- Cu$_3$Ir$_4$Sn$_2$ in P$\bar{3}$m1: PBEsol energy of formation 0.07 eV/atom
- MgYAu$_2$Cd$_2$ in P$\bar{3}$m1: r2SCAN energy of formation -0.53 eV/atom
- PbGe$_8$Si$_3$ in P3m1: PBEsol energy of formation 0.12 eV/atom
- LaAg$_2$Ga$_2$ in I4/mmm: PET-MAD-S 1.6 (machine-learned potential) energy of formation -0.50 eV/atom
- Cu$_4$TiTe$_4$ in I$\bar{4}$2m: r2SCAN+SOC energy of formation -0.35 eV/atom
- Y$_3$HfZn$_4$ in P4/mmm: r2SCAN+SOC energy of formation -0.33 eV/atom
- Ga$_2$AlP$_3$ in Pmm2: PBEsol energy of formation -0.46 eV/atom
- LiYPdSn in F$\bar{4}$3m: PBEsol energy of formation -0.86 eV/atom
- rock-salt HfC: r2SCAN energy of formation -1.18 eV/atom; vs measured: formation enthalpy -208 kJ/mol, or -1.08 eV/atom (fcc metal sublattice, 298 K)
- ZrC in P6/mmm: PBEsol energy of formation -0.19 eV/atom; vs measured: ZrC (Fm-3m): formation enthalpy -48.5 kcal/mol, or -1.05 eV/atom (298 K)
- BaSiSe$_3$ in C2/m: MS-PBEl energy of formation -1.18 eV/atom
- GaAlB$_2$As$_3$P in Pm: HSE06 energy of formation -0.15 eV/atom
- Zr$_3$S$_2$Se$_4$ in P$\bar{3}$m1: LAK (remark: doubtful: it includes the strain energy of another functional's geometry) energy of formation -1.59 eV/atom
- In$_2$Ga$_2$AlP$_5$ in I$\bar{4}$m2: PET-OMAD-S (machine-learned potential) energy of formation -0.34 eV/atom
- CsRbNa$_2$TiTe$_4$ in P2: PET-MAD-S 1.6+D3(BJ) (machine-learned potential) energy of formation -1.12 eV/atom
- Co$_2$Si in P$\bar{6}$2m: r2SCAN energy of formation -0.27 eV/atom; vs measured: Co2Si (Pnma): formation enthalpy -115 kJ/mol (298 K)
- TaCdI4 in C2/m: HSE06+D3(BJ) energy of formation -0.56 eV/atom
- Bi$_2$Te$_3$ in Pnma: r2SCAN+D3(BJ) energy of formation -0.22 eV/atom; vs measured: Bi2Te3 (R-3m): formation enthalpy -77.4 kJ/mol (298 K)
- Pd$_4$ZnCuAl$_2$ in Cmmm: TM energy of formation -0.66 eV/atom
- Ti$_4$Fe in I4/m: r2SCAN-L energy of formation -0.12 eV/atom
- CdZn$_3$Se$_2$Te$_2$ in Pm: WC (remark: doubtful: it includes the strain energy of another functional's geometry) energy of formation -0.48 eV/atom
- Zn$_5$Se$_2$Te$_3$ in I$\bar{4}$m2: PBEsol+D3(BJ) energy of formation -0.42 eV/atom
- BaSrPtO3 in C2/m: r2SCAN+rVV10 energy of formation -2.28 eV/atom
- Mo$_7$Ag in P4/mmm: MACE-MPA-0 (machine-learned potential) energy of formation 0.25 eV/atom
- AgZnVS3O in P1: r2SCAN energy of formation -0.98 eV/atom
- TiWCu in P4/nmm: LAK (remark: doubtful: it includes the strain energy of another functional's geometry) energy of formation -0.08 eV/atom
- YCuTe2 in P2/m: PBEsol energy of formation -0.89 eV/atom
- Ga$_5$P$_3$Sb$_2$ in R3m: LDA energy of formation -0.24 eV/atom
- InAl$_2$GaAs$_2$Sb$_2$ in Pm: MS0 energy of formation -0.30 eV/atom
- La$_2$Ni$_3$Ga in P$\bar{6}$m2: SevenNet-l3i5 (machine-learned potential) energy of formation -0.44 eV/atom
- Sc$_6$CuP$_2$ in P$\bar{6}$2m: PBEsol energy of formation -0.75 eV/atom
- CaLa$_2$InN in P4/mmm: PBEsol energy of formation -0.88 eV/atom